CH3O adlayer on the Al/Ir-terminated IrAl(110) surface, slab cell with a surface area of 1.02 nm²
functional: optB88-vdW//rev-vdW-DF2
remark: not checked against measurements; the surface itself rearranges; at best metastable in rev-vdW-DF2; may be far too high, as forms that rebuild the surface were set aside
average formation energy per adsorbate at a coverage of 12.7 nm⁻², relative to gas-phase CH4, H2O and H2: 0.83 eV

Ru adatoms on Ru(0001), slab cell with a surface area of 1.02 nm²
functional: RPBE//rev-vdW-DF2
remark: not checked against measurements; lies above a mixture of thinner and denser layers in rev-vdW-DF2
mean energy of formation per adsorbate from Ru(s) at 3.9 per nm²: 0.89 eV
mean energy of formation per adsorbate from Ru(s) at 5.9 per nm²: 0.71 eV
mean energy of formation per adsorbate from Ru(s) at 7.9 per nm²: 0.49 eV
mean energy of formation per adsorbate from Ru(s) at 9.8 per nm²: 0.43 eV
mean energy of formation per adsorbate from Ru(s) at 11.8 per nm²: 0.29 eV
mean energy of formation per adsorbate from Ru(s) at 13.8 per nm²: 0.18 eV

an adlayer of atomic N on Si-terminated MnP-type RhSi(011) (axes b < a < c), 1.58 nm² cell
functional: RPBE//rev-vdW-DF2
remark: not checked against measurements; the surface itself rearranges; at best metastable in rev-vdW-DF2; lies above a mixture of thinner and denser layers in rev-vdW-DF2
E_f per adsorbate at 7.6 nm⁻² (average, referenced to N2(g)): 0.96 eV

atomic Ti adlayer on Si-terminated C49-TiSi2(021) (a < c < b), slab cell with a surface area of 1.36 nm²
functional: optB88-vdW//rev-vdW-DF2
remark: not checked against measurements; the surface itself rearranges
mean energy of formation per adsorbate from Ti(s) at 5.2 per nm²: -0.17 eV

atomic Ti overlayer on the N-Ti co-terminated (100) face of TiN, slab cell with a surface area of 1.07 nm²
functional: rev-vdW-DF2
remark: not checked against measurements; the program warned about an electronic state
mean energy of formation per adsorbate from Ti(s) at 14.9 per nm²: 0.19 eV

CN adsorbed on Ir(211), slab cell with a surface area of 1.09 nm²
functional: rev-vdW-DF2
remark: the surface itself rearranges; may be far too high, as forms that rebuild the surface were set aside
average formation energy per adsorbate at a coverage of 16.4 nm⁻², relative to gas-phase CH4, NH3 and H2: 3.36 eV

Al adlayer on the Pt(111) surface, slab cell with a surface area of 1.29 nm²
functional: RPBE//rev-vdW-DF2
remark: not checked against measurements
mean energy of formation per adsorbate from Al(s) at 0.8 per nm²: -1.25 eV
mean energy of formation per adsorbate from Al(s) at 2.3 per nm²: -1.17 eV
mean energy of formation per adsorbate from Al(s) at 4.7 per nm²: -1.23 eV
mean energy of formation per adsorbate from Al(s) at 7.0 per nm²: -1.06 eV
mean energy of formation per adsorbate from Al(s) at 9.3 per nm²: -1.02 eV
mean energy of formation per adsorbate from Al(s) at 11.7 per nm²: -0.96 eV

CHC adsorbed on Mo(110), slab cell with a surface area of 1.12 nm²
functional: r2SCAN+rVV10//rev-vdW-DF2
average formation energy per adsorbate at a coverage of 0.9 nm⁻², relative to gas-phase CH4 and H2: 1.18 eV
average formation energy per adsorbate at a coverage of 1.8 nm⁻², relative to gas-phase CH4 and H2: 1.12 eV
average formation energy per adsorbate at a coverage of 2.7 nm⁻², relative to gas-phase CH4 and H2: 1.13 eV
average formation energy per adsorbate at a coverage of 3.6 nm⁻², relative to gas-phase CH4 and H2: 1.13 eV
average formation energy per adsorbate at a coverage of 4.5 nm⁻², relative to gas-phase CH4 and H2: 1.29 eV
average formation energy per adsorbate at a coverage of 5.3 nm⁻², relative to gas-phase CH4 and H2: 1.41 eV

an adlayer of OH on Al-terminated θ-CuAl2(001), 1.46 nm² cell
functional: r2SCAN+rVV10//rev-vdW-DF2
remark: not checked against measurements; the surface itself rearranges; at best metastable in rev-vdW-DF2; may be far too high, as forms that rebuild the surface were set aside
average formation energy per adsorbate at a coverage of 16.4 nm⁻², relative to gas-phase H2O and H2: -1.47 eV

an adlayer of CH3O on Si-terminated NiSi2(111), 1.15 nm² cell
functional: r2SCAN+rVV10//rev-vdW-DF2
remark: not checked against measurements
average formation energy per adsorbate at a coverage of 0.9 nm⁻², relative to gas-phase CH4, H2O and H2: -0.17 eV
average formation energy per adsorbate at a coverage of 2.6 nm⁻², relative to gas-phase CH4, H2O and H2: -0.14 eV
average formation energy per adsorbate at a coverage of 4.3 nm⁻², relative to gas-phase CH4, H2O and H2: -0.07 eV
average formation energy per adsorbate at a coverage of 6.1 nm⁻², relative to gas-phase CH4, H2O and H2: -0.02 eV
average formation energy per adsorbate at a coverage of 6.9 nm⁻², relative to gas-phase CH4, H2O and H2: 0.02 eV
average formation energy per adsorbate at a coverage of 7.8 nm⁻², relative to gas-phase CH4, H2O and H2: 0.04 eV

acetylacetonate (acac) adlayer on Ni/Si-terminated NiSi(111), 1.54 nm² cell, acac: acetylacetonate
functional: rev-vdW-DF2
remark: not checked against measurements; a forced packing, past saturation
average formation energy per adsorbate at a coverage of 3.2 nm⁻², relative to gas-phase CH4, H2O and H2: 3.86 eV

Cp overlayer on the mixed Al/Sc-terminated (111) face of Al3Sc, slab cell with a surface area of 2.03 nm²
functional: r2SCAN+rVV10//rev-vdW-DF2
remark: not checked against measurements
average formation energy per adsorbate at a coverage of 0.5 nm⁻², relative to gas-phase CH4 and H2: 5.09 eV
average formation energy per adsorbate at a coverage of 1.0 nm⁻², relative to gas-phase CH4 and H2: 5.14 eV
average formation energy per adsorbate at a coverage of 1.5 nm⁻², relative to gas-phase CH4 and H2: 5.19 eV
average formation energy per adsorbate at a coverage of 2.0 nm⁻², relative to gas-phase CH4 and H2: 5.25 eV
average formation energy per adsorbate at a coverage of 2.5 nm⁻², relative to gas-phase CH4 and H2: 5.32 eV